Calculated properties

crystal & symmetry & method & absorption of a small sphere in water (400 to 700 nm) [μm²/μm³] & absorption of a small sphere in water (700 to 1350 nm) [μm²/μm³] \\
\hline
ordered MgHf0.5Zr0.5 & P2_1/m, monoclinic & r²SCAN & 14 & 4.7 \\
Fe2Pd & Fd-3m & r²SCAN & 11 & 5.9 \\
Ti6Ge5 & Ibam & r²SCAN & 14 & 4.5 \\
CuEuGa3 & I4mm, tetragonal & r²SCAN & 16 & 5.7 \\
HfRhPdGa & F-43m & r²SCAN & 14 & 8.6 \\
Ag4Cu3 & I4/mmm, tetragonal & r²SCAN & 33 & 0.82 \\
MoCu4 & I4/mmm & r²SCAN & 14 & 3.6 \\
GePt2Sr2 & C2/c, monoclinic & r²SCAN & 20 & 4.8 \\
AgLa2Ni4Si3 & P-4m2, tetragonal & r²SCAN & 20 & 7.3 \\
V2Ni9Pt & P4/mmm & r²SCAN & 8.9 & 2.6 \\
IrMn3Ti4 & Pmmm, orthorhombic & r²SCAN & 9.7 & 4.3 \\
Ca3N4 & C2/m, monoclinic & r²SCAN & 30 & 12 \\
GeMg2Zn3 & R-3m, rhombohedral & r²SCAN & 8.8 & 2.5 \\
La2Pt6Si & P-3m1, trigonal & r²SCAN & 13 & 5.0 \\
Pd3Pt3In2 & Pmmm & r²SCAN & 14 & 4.2 \\
C5TaTi5 & C2/m, monoclinic & r²SCAN & 14 & 5.2 \\
Ag5Zn3 & P4/mmm, tetragonal & r²SCAN & 26 & 0.55 \\
Al3Mg6Sr2 & P-62m, hexagonal & r²SCAN & 18 & 5.7 \\
RuIr6Zn & P4/mmm & r²SCAN & 7.4 & 1.7 \\
Ga3Hf10Sb3 & P-62m, hexagonal & r²SCAN & 14 & 4.8 \\
RhSc2Zr & Imm2, orthorhombic & r²SCAN & 18 & 5.6 \\
La3Ir2Si4 & C2/m & r²SCAN & 15 & 5.5 \\
Co4YZr & F-43m, cubic & r²SCAN & 11 & 3.4 \\
Ir3Sn7 & Im-3m, cubic & r²SCAN & 7.2 & 2.9 \\
GeIrTi & Pnma, orthorhombic & r²SCAN & 12 & 3.5 \\
AuMg2Pd4Sb & R-3m, rhombohedral & r²SCAN & 26 & 6.6 \\
Co2Sc3Si4 & C2/m, monoclinic & r²SCAN & 15 & 5.9 \\
CPTi2 & P6_3/mmc, hexagonal & r²SCAN & 11 & 6.4 \\
La4N2Sb2Se & C2/m, monoclinic & r2SCAN+rVV10 & 6.4 & 2.1 \\
NiPd3Sb2 & Cmc2_1, orthorhombic & r²SCAN & 18 & 4.2 \\
Ni3Pt & I4/mmm, tetragonal & r²SCAN & 13 & 3.3 \\
Y4Pt3Ga & Pmm2 & r²SCAN & 20 & 6.0 \\